Simulation summary

Task: estimate the HISS result for LaPd4Zn (space group Cmmm) (-4.5% biaxial strain in the (100) plane, other dimensions held).
Answer: lowest q = 0 optical phonon frequency ν_opt (minus sign if imaginary) 41.61 1/cm

Task: estimate the HISS result for MgZn2S2Te (space group P3m1).
Answer: theoretical lowest direct bandgap 1.841 eV